DFT results

Compound & Symmetry & Case & Theory & Remark & Segregation energy per Nb atom from the bulk to the relaxed fracture surface (negative for an embrittler) [eV] & Relative change in relaxed work of separation with respect to the pure crystal [%] & Energy per unit cross-sectional area to cleave into two relaxed surfaces [J m⁻²] \\
\hline
CoSi$_2$ & Fm$\bar{3}$m & cleavage along a (111) plane doped with Nb at Co sites, C1 fluorite type, Nb density 2.05 nm⁻² (1/4 planar primitive cells), cell kept neutral, split between atomic planes 1.53 Å apart, Si as the outermost layer on each side & RPBE on rescaled r2SCAN geometries & not checked against measurements & -1.00 & -12.1 & 2.31 \\